When ScInN2 (C2/m) is calculated with GGA-PBEsol, the arithmetic mean of the Voigt and Reuss shear moduli is 115.1 GPa, the Young's modulus (Voigt–Reuss–Hill average) is 288.4 GPa, the isotropic Poisson ratio (VRH) is 0.253, the speed of sound (longitudinal, polycrystalline) is 7.282 km/s and the speed of sound (shear waves, polycrystal) is 4.186 km/s. We ran GGA-PBEsol on the tin silicide SnSi5 (P2/m) (remark: doubtful) and found that its arithmetic mean of the Voigt and Reuss shear moduli is 50.51 GPa, its Young's modulus (Voigt–Reuss–Hill average) is 125.6 GPa, its isotropic Poisson ratio (VRH) is 0.243, its Vickers hardness predicted by an empirical model is 7.628 GPa, its speed of sound (longitudinal, polycrystalline) is 6.765 km/s and its speed of sound (shear waves, polycrystal) is 3.942 km/s. When MoRu2IrO8 (Pm) is calculated with MACE-MPA-0 (machine-learned potential), the arithmetic mean of the Voigt and Reuss shear moduli is 72.15 GPa, the Young's modulus (Voigt–Reuss–Hill average) is 195.7 GPa, the maximum zone-centre vibrational frequency of the computational cell is 605.4 cm^-1, the mixing energy relative to Ru3IrO8 and Mo3IrO8 in the P2/m structure is 38.88 meV/atom, the isotropic Poisson ratio (VRH) is 0.356 and the speed of sound (longitudinal, polycrystalline) is 6.532 km/s. When Cu7Ni5Al4 intermetallic (P-43m) is calculated with EAM (force field), the arithmetic mean of the Voigt and Reuss shear moduli is 28.69 GPa, the Young's modulus (Voigt–Reuss–Hill average) is 78.96 GPa, the maximum zone-centre vibrational frequency of the computational cell is 308.3 cm^-1 and the mixing energy relative to Cu3Al and Ni3Al in the Fm-3m structure is 13.95 meV/atom. We ran PET-OMat-S (machine-learned potential) on rock-salt yttrium phosphide (Fm-3m) and found that its arithmetic mean of the Voigt and Reuss shear moduli is 55.78 GPa, its Young's modulus (Voigt–Reuss–Hill average) is 136.3 GPa, its stiffness matrix element C11 is 191.1 GPa, its stiffness matrix element C12 is 26.94 GPa, its stiffness matrix element C44 is 42.88 GPa and its isotropic Poisson ratio (VRH) is 0.222. We ran PET-OMAD-S (machine-learned potential) on LiBS2 (I-42d) and found that its arithmetic mean of the Voigt and Reuss shear moduli is 40.84 GPa, its Young's modulus (Voigt–Reuss–Hill average) is 102.5 GPa, its stiffness matrix element C11 is 138.7 GPa, its stiffness matrix element C12 is 32.56 GPa, its stiffness matrix element C13 is 53.09 GPa and its stiffness matrix element C33 is 83.04 GPa. When AlAs2Ga2Sb (Cm) is calculated with PET-OMat-S (machine-learned potential), the arithmetic mean of the Voigt and Reuss shear moduli is 35.12 GPa and the Young's modulus (Voigt–Reuss–Hill average) is 87.04 GPa. When Hf4ZrAl3 (P-6m2) is calculated with SevenNet-0 (machine-learned potential), the arithmetic mean of the Voigt and Reuss shear moduli is 24.11 GPa, the Young's modulus (Voigt–Reuss–Hill average) is 67.43 GPa, the stiffness matrix element C11 is 131.4 GPa, the stiffness matrix element C12 is 95.32 GPa, the stiffness matrix element C13 is 98.78 GPa and the stiffness matrix element C33 is 147.8 GPa. We ran SevenNet-l3i5 (machine-learned potential) on Ga2Al2As3P (Fmm2) and found that its arithmetic mean of the Voigt and Reuss shear moduli is 32.00 GPa, its Young's modulus (Voigt–Reuss–Hill average) is 83.00 GPa, its mixing energy relative to GaAlAs2 and GaAlP2 in the P-4m2 structure is -2.096 meV/atom, its isotropic Poisson ratio (VRH) is 0.297, its Vickers hardness predicted by an empirical model is 4.832 GPa and its speed of sound (longitudinal, polycrystalline) is 5.213 km/s. When ordered Sn0.2Ge0.8 (Imm2) is calculated with MACE-MPA-0 (machine-learned potential), the arithmetic mean of the Voigt and Reuss shear moduli is 29.78 GPa, the Young's modulus (Voigt–Reuss–Hill average) is 76.90 GPa, the isotropic Poisson ratio (VRH) is 0.291 and the Vickers hardness predicted by an empirical model is 4.497 GPa. We ran PET-OMat-S (machine-learned potential) on ordered InP0.5As0.5 (I-42d) and found that its arithmetic mean of the Voigt and Reuss shear moduli is 28.94 GPa, its Young's modulus (Voigt–Reuss–Hill average) is 73.35 GPa, its stiffness matrix element C11 is 77.87 GPa, its stiffness matrix element C12 is 39.73 GPa, its stiffness matrix element C13 is 39.85 GPa and its stiffness matrix element C33 is 78.02 GPa. We ran SevenNet-0 (machine-learned potential) on Li5Al4 intermetallic (P-3m1) and found that its arithmetic mean of the Voigt and Reuss shear moduli is 16.05 GPa, its Young's modulus (Voigt–Reuss–Hill average) is 42.31 GPa, its stiffness matrix element C11 is 79.90 GPa, its stiffness matrix element C12 is 28.50 GPa, its stiffness matrix element C13 is 14.09 GPa and its stiffness matrix element C33 is 77.16 GPa.